the orthorhombic Na2PtS2(0 1 0) surface (Immm) (6.6 Å thick film) was studied in HSE06 hybrid DFT, where its computed band gap equals 2.5 eV.

A (001)-oriented slab of CoGe2La (approx. thickness 8 Å, Cu instead of the outermost Co) was studied in HSE06 hybrid DFT, where its computed band gap equals 0.0 eV.

orthorhombic Ga3InS8Sr2 (P222) was studied in r2SCAN meta-GGA, where its computed band gap equals 3.1 eV.

cubic ordered Mg0.25Cd0.75Te (P-43m) was studied in HLE17, where its computed band gap equals 1.8 eV.

Within optPBE-vdW, trigonal BaS3Y2 (P-3m1) is found to have a computed band gap of 0.0 eV.

the monoclinic As2Ga2InSb(0 1 0) surface (Cm) (6.3 Å thick film) was studied in HSE06 hybrid DFT, where its computed band gap equals 0.8 eV.

the cubic In2IrRh(1 1 0) surface (Fm-3m) (4.5 Å thick film) was studied in HISS+SOC, where its computed band gap equals 0.0 eV.

hexagonal BiS9SbSi3 (P6_3) was studied in LAK, where its computed band gap equals 2.5 eV.

Within HISS, the tetragonal C2CuNa(1 1 0) surface (P4/mmm) (10.5 Å thick film) is found to have a computed band gap of 2.9 eV.

Within HSE06 hybrid DFT, the (100) surface of ScHf2Si2 (P4/mbm) (3.5 Å film) is found to have a computed band gap of 0.0 eV.

Within r2SCAN meta-GGA, the tetragonal Na2O4RbSb(1 0 0) surface (I-42m) (5.9 Å thick film) is found to have a computed band gap of 3.4 eV.

orthorhombic B4Fe3 (Immm) was studied in GAM, where its computed band gap equals 0.0 eV.

Within HISS, the orthorhombic GeTi5(1 0 0) surface (Cmmm) (5.8 Å thick film) is found to have a computed band gap of 0.0 eV.

Within HSE06 hybrid DFT, a (110) film of Ti3WIr2 (about 9 Å thick ({110} on the underlying cubic axes), with Co for the outermost Ir) is found to have a computed band gap of 0.0 eV.

Within HSE06 hybrid DFT, Ca3HfZr2N6 (C2/m) is found to have a computed band gap of 1.4 eV.

Within HSE06 hybrid DFT, triclinic Cu3Na3P2SSe7 (P1) is found to have a computed band gap of 2.2 eV.